Formula  Space group  System  Theory  E_form [eV per atom]
Y2GaN3  C2/c  -  r2SCAN  -1.4
LiFe2Pd3Al6  P-3m1  -  LDA  -0.6
Ru3P4  Pmn21  -  r2SCAN+rVV10  -0.6
F₈NbNi  C2/m  -  r2SCAN+U+rVV10  -2.6
B₁₆FeMn₃  P2/m  -  r2SCAN  -0.2
AgCuO₄Y₂  P6̄m2  -  r2SCAN  -2.5
Rh₂Sb₃Y₃  R3m  -  r2SCAN  -1.1
O₆RuW  P1̄  -  r2SCAN+rVV10  -1.5
InMn₂Te₅Ti  Pm  -  r2SCAN+rVV10  -0.6
Sb₃Y₂  P4/nmm  nonmagnetic calculation  r2SCAN+rVV10  -1.0
AgCaF₅Sr  P4/mmm  -  r2SCAN  -3.3
LiO₃Ru  R3c  -  r2SCAN  -1.5